With hybrid DFT (HSE06), we obtain for the N$_\text{O}$ defect in monoclinic HfO$_{2}$ (space group P2$_{1}$/c) (O site, CN = 4 (Hf), d$_{avg}$ = 2.20 Å, M = 1 μB (q = 0), 0 μB (q = -1), metastable at q = 0) (remark: one charge is never the lowest (negative U); such values missed their lab check) an energy released on relaxing charge state 0 from the equilibrium geometry of charge state -1 to its own of 1.10 eV, a S$_{HR}$ in charge state 0, from the geometry of charge state -1 of 34, an energy of the effective phonon mode at charge 0, 1D configuration coordinate for the 0/-1 transition of 27 meV, an energy released on relaxing charge state -1 from the equilibrium geometry of charge state 0 to its own of 1.29 eV, a S$_{HR}$ in charge state -1, from the geometry of charge state 0 of 35 and an energy of the effective phonon mode at charge -1, 1D configuration coordinate for the 0/-1 transition of 32 meV.